At the r2SCAN+rVV10 level, monoclinic C16H10N4 (C2, monoclinic) shows a K/G of 2.31, a longitudinal speed of sound of 3.88 km s⁻¹, a shear sound velocity of 2.03 km s⁻¹, a Debye sound velocity v_D of 2.28 km s⁻¹, a Debye temperature θ_D of 323 K and a minimum lattice thermal conductivity of 1.0 W m⁻¹ K⁻¹. According to r2SCAN+U, monoclinic NaTiO2 (C2/m, monoclinic) has a K/G of 1.66, a longitudinal speed of sound of 7.29 km s⁻¹, a shear sound velocity of 4.21 km s⁻¹, a Debye sound velocity v_D of 4.68 km s⁻¹, a Debye temperature θ_D of 625 K and a minimum lattice thermal conductivity of 1.8 W m⁻¹ K⁻¹. According to r2SCAN, orthorhombic Nb3Ag (Cmmm, orthorhombic) (remark: metallic, and in good metals electrons carry most of the heat) has a K/G of 3.06, a longitudinal speed of sound of 4.97 km s⁻¹, a shear sound velocity of 2.37 km s⁻¹, a Debye sound velocity v_D of 2.67 km s⁻¹, a Debye temperature θ_D of 305 K and a minimum lattice thermal conductivity of 0.79 W m⁻¹ K⁻¹. According to r2SCAN, monoclinic BaAgZnF7 (P21/c, monoclinic) has a K/G of 2.44, a longitudinal speed of sound of 4.15 km s⁻¹, a shear sound velocity of 2.14 km s⁻¹, a Debye sound velocity v_D of 2.39 km s⁻¹, a Debye temperature θ_D of 297 K and a minimum lattice thermal conductivity of 0.81 W m⁻¹ K⁻¹. At the r2SCAN level, TiMn3Co4 (Im-3m) (remark: metallic, and in good metals electrons carry most of the heat) shows a K/G of 1.76, a longitudinal speed of sound of 6.51 km s⁻¹, a shear sound velocity of 3.70 km s⁻¹, a Debye sound velocity v_D of 4.11 km s⁻¹, a Debye temperature θ_D of 535 K and a minimum lattice thermal conductivity of 1.5 W m⁻¹ K⁻¹. According to r2SCAN, rhombohedral Ba2Cu6GaSi (R-3m, rhombohedral) (remark: metallic, and in good metals electrons carry most of the heat) has a K/G of 2.80, a longitudinal speed of sound of 4.05 km s⁻¹, a shear sound velocity of 1.99 km s⁻¹, a Debye sound velocity v_D of 2.24 km s⁻¹, a Debye temperature θ_D of 248 K and a minimum lattice thermal conductivity of 0.62 W m⁻¹ K⁻¹. According to r2SCAN+rVV10, hexagonal W3MoTe6Se2 (P-6m2, hexagonal) has a K/G of 1.29, a longitudinal speed of sound of 3.12 km s⁻¹, a shear sound velocity of 1.93 km s⁻¹, a Debye sound velocity v_D of 2.13 km s⁻¹, a Debye temperature θ_D of 219 K and a minimum lattice thermal conductivity of 0.46 W m⁻¹ K⁻¹. According to r2SCAN, orthorhombic ZrTi2Te (Cmcm, orthorhombic) (remark: metallic, and in good metals electrons carry most of the heat) has a K/G of 2.15, a longitudinal speed of sound of 5.46 km s⁻¹, a shear sound velocity of 2.93 km s⁻¹, a Debye sound velocity v_D of 3.27 km s⁻¹, a Debye temperature θ_D of 359 K and a minimum lattice thermal conductivity of 0.86 W m⁻¹ K⁻¹. According to r2SCAN, Ti3V2Zn (P4/mmm) (remark: metallic, and in good metals electrons carry most of the heat) has a K/G of 2.02, a longitudinal speed of sound of 6.10 km s⁻¹, a shear sound velocity of 3.33 km s⁻¹, a Debye sound velocity v_D of 3.72 km s⁻¹, a Debye temperature θ_D of 440 K and a minimum lattice thermal conductivity of 1.1 W m⁻¹ K⁻¹. According to r2SCAN, palladseite (Pd17Se15) (remark: metallic, and in good metals electrons carry most of the heat) has a K/G of 3.17, a longitudinal speed of sound of 4.36 km s⁻¹, a shear sound velocity of 2.06 km s⁻¹, a Debye sound velocity v_D of 2.31 km s⁻¹, a Debye temperature θ_D of 258 K and a minimum lattice thermal conductivity of 0.66 W m⁻¹ K⁻¹. Experiment gives it a Debye temperature of 234 K (calorimetric). At the r2SCAN+rVV10 level, Y8MgS4 (I4/m) (remark: metallic, and in good metals electrons carry most of the heat) shows a K/G of 1.62, a longitudinal speed of sound of 5.18 km s⁻¹, a shear sound velocity of 3.01 km s⁻¹, a Debye sound velocity v_D of 3.34 km s⁻¹, a Debye temperature θ_D of 338 K and a minimum lattice thermal conductivity of 0.72 W m⁻¹ K⁻¹. According to r2SCAN, hexagonal HoPdIn (P-62m, hexagonal) (remark: metallic, and in good metals electrons carry most of the heat) has a K/G of 3.13, a longitudinal speed of sound of 3.74 km s⁻¹, a shear sound velocity of 1.77 km s⁻¹, a Debye sound velocity v_D of 1.99 km s⁻¹, a Debye temperature θ_D of 214 K and a minimum lattice thermal conductivity of 0.53 W m⁻¹ K⁻¹.